Br6 Cd1 Cs1 Sc1 [P312, no. 149]; PET-MAD-S 1.6 (machine-learned potential) (remark: without LO-TO splitting); maximum zone-center phonon frequency (no LO-TO splitting): 255 cm⁻¹
Al2 Cu2 S1 Se1 Te2 [C2, no. 5], +3% axial strain in the [010] direction; r2SCAN (remark: without LO-TO splitting); maximum zone-center phonon frequency (no LO-TO splitting): 380 cm⁻¹
B2AsBi [P-4m2]; r2SCAN (remark: without LO-TO splitting); maximum zone-center phonon frequency (no LO-TO splitting): 640 cm⁻¹
Cd2 Mg1 O7 Zn4 [Cm, no. 8], under biaxial strain of -1% in the (001) plane; HSE06 (remark: without LO-TO splitting); maximum zone-center phonon frequency (no LO-TO splitting): 562 cm⁻¹